- Mn-substituted 2H-WS2 (P63/mmc, 4.17% of W replaced, N_Mn = 7.7×10²⁰ cm⁻³), bulk layered crystal, periodic array of neutral dopants, at the undoped r2SCAN+rVV10 lattice, site symmetry mm2, no spin-orbit coupling: TASK on r2SCAN+rVV10 geometries (remark: not checked against measurements; another form is close in energy, and other methods may prefer it; the valence band edge is ill-defined) calculated mean energy of the majority-spin Mn d level in the gap (above the valence band edge) 0.61 eV, calculated bottom of the majority-spin Mn d level in the gap (above the valence band edge) 0.50 eV, calculated top of the majority-spin Mn d level in the gap (above the valence band edge) 0.69 eV, filling of the majority-spin Mn d level in the gap 0.0 %, share on Mn of the majority-spin Mn d level in the gap 43 %
- SiH2I2* → SiHI2* + H* elementary reaction on Si-terminated PtSi ((011) facet, axes b < a < c) with an F precoverage of 5.1 per nm², 1.58 nm² cell: rev-vdW-DF2 (remark: this method missed its lab check on clean surfaces' barriers) reverse activation barrier from the separately adsorbed products 0.51 eV